1. MoAl₂ [Cmmm, orthorhombic]: HSE06 hybrid DFT lowest zone-center optical phonon frequency (negative if imaginary) 149.8 cm⁻¹